First-principles data

Task: estimate the HSE06 hybrid DFT result for the (100) surface plane of CaRh₂GaSi in P4/nmm (8.2 Å thick film).
Answer: calculated band gap Eg 0.00 eV